Computed values

Compound, Symmetry, Case, Functional, Result
VRh, Cmmm, "(100) surface, 14.4 Å film", PBEsol, average DOS within approximately ±0.2 eV of the Fermi level 1.232 states/eV per atom
Fe8Sn, "I4/mmm, no. 139", "(100) facet, 11.3 Å thick", r2SCAN, average DOS within approximately ±0.2 eV of the Fermi level 0.663 states/eV per atom; spin polarization near EF -52.53 %; largest atomic spin magnetic moment 3.071 μ_B
Pd2P, Fm-3m, -, r2SCAN, average DOS within approximately ±0.2 eV of the Fermi level 0.633 states/eV per atom; ⟨vF⟩ 6.216 10⁵ m/s
ScRhCuAl, "F-43m, no. 216", "(110) facet, 10.9 Å thick", LDA, average DOS within approximately ±0.2 eV of the Fermi level 0.622 states/eV per atom
TiPdCuIn, F-43m, "(110) surface, 11.1 Å film", r2SCAN, average DOS within approximately ±0.2 eV of the Fermi level 0.729 states/eV per atom
V2Ru, Cmcm, -, vdW-DF, average DOS within approximately ±0.2 eV of the Fermi level 0.727 states/eV per atom
Sr2Zr2Sb2OF2, "I4/mmm, no. 139", "(100) facet, 6.5 Å thick", BLYP, average DOS within approximately ±0.2 eV of the Fermi level 0.491 states/eV per atom
PtSbSe, "Pmn2_1, no. 31", "(010) facet, 15.5 Å thick", r2SCAN+SOC, average DOS within approximately ±0.2 eV of the Fermi level 0.488 states/eV per atom
SrMgPtGa2, "Imm2, no. 44", "(100) facet, 6.5 Å thick", HSE06, average DOS within approximately ±0.2 eV of the Fermi level 0.488 states/eV per atom
Y2Pt2In3, C2/m, -, PBEsol, average DOS within approximately ±0.2 eV of the Fermi level 0.690 states/eV per atom
TiTaNb2C3, "R3m, no. 160", "(11-20) facet, 6.2 Å thick", r2SCAN, average DOS within approximately ±0.2 eV of the Fermi level 0.637 states/eV per atom
Y5TiN6, "C2/m, no. 12", "(010) facet, 10.1 Å thick", LDA, average DOS within approximately ±0.2 eV of the Fermi level 0.282 states/eV per atom
WIr, -, "(110) film, about 8 Å thick ({100} on the underlying cubic axes), with Pt for the outermost Ir", LDA, average DOS within approximately ±0.2 eV of the Fermi level 0.697 states/eV per atom
Sc3Ir2Cu, "P4/mmm, no. 123", "(110) facet, 6.7 Å thick", r2SCAN+D3(BJ)+SOC, average DOS within approximately ±0.2 eV of the Fermi level 0.618 states/eV per atom
Fe8Co2Si, "C2/m, no. 12", "(001) facet, 11.9 Å thick", r2SCAN, average DOS within approximately ±0.2 eV of the Fermi level 0.608 states/eV per atom; spin polarization near EF -41.47 %; largest atomic spin magnetic moment 3.139 μ_B
HfVGe, "P4/nmm, no. 129", -, r2SCAN+SOC, average DOS within approximately ±0.2 eV of the Fermi level 0.397 states/eV per atom